Computed values

According to r²SCAN+rVV10 with HSE06 band edges, Pmmn CuTe(001) on I41/amd NbBO4(100) (remark: this method failed a lab check: a barrier's change between two metals on one substrate) has an n-type Schottky barrier height of 0.468 eV and a p-type Schottky barrier height of 3.84 eV.